compound  symmetry  case  theory  surface formation energy [J/m2]  experiment
intermetallic YPt₂Ga₂  #139  (100) slab, 8.3 Å film  PET-OMAD-S (machine-learned potential)  1.40  -
Ag  #166  (0001) slab, 14.6 Å film  SCC-DFTB (tight binding)  1.09  Ag (Fm-3m): mean surface energy 1.14 J/m²